- CaF2-type NiSi2, neutral V_Si, 24-atom cell, Si-rich growth conditions: PBEsol formation energy 1.0 eV
- zirconium molybdenum nitride (ZrMoN2) [P-6m2, no. 187], neutral V_Zr, vs. pure elements, 36 atoms/cell: PET-MAD-S 1.6 (machine-learned potential) formation energy 1.2 eV